DFT results

compound  space group  system  functional  result  observed
PtCuAl3  P3m1  (11-20) surface, 4.2 Å film  SevenNet-0 (machine-learned potential)  surface energy per unit area 1.1 J/m^2  -
NaHg  Cmcm  (001) surface, 5.3 Å film  DFT (PBE)  calculated band gap E_g 0.0 eV  -
hcp Al(10-10) surface  -  9.8 Å film  DFT (PBEsol)  work function 4.2 eV  Al (Fm-3m): work function = 4.2 eV (average value)
rhombohedral intermetallic PdAu  R-3m  under -0.5% of biaxial strain in the (0001) plane ({111} on the underlying cubic axes)  DFT (PBEsol)  a-axis lattice constant 2.818 Å; lattice parameter c 13.70 Å  -
rhombohedral niobium tungsten vanadium carbide NbW2V3C3  R3  -  PET-OMat-S (machine-learned potential)  v_t (polycrystal) 3.441 km s⁻¹; Debye temperature from elastic wave velocities 498.7 K  -
trigonal W4S3Se4Te  P3m1  As dopant on a Se site (site 3 of 4), 1 in 12  rev-vdW-DF2  calculated widest band gap in the vicinity of the Fermi level 0.313 eV; calculated occupied-unoccupied gap 0.000 eV  -
NbVC  P3m1  (11-20) surface, 4.5 Å film  PET-OMat-S (machine-learned potential)  surface energy per unit area 2.9 J/m^2  -
monoclinic ordered SnS1.25Se0.75  Pm  neutral Se-site vacancy (site 1 of 3), 24-atom cell, from the pure elements  PET-OMAD-S+D3(BJ) (machine-learned potential)  E_f 1.5 eV  -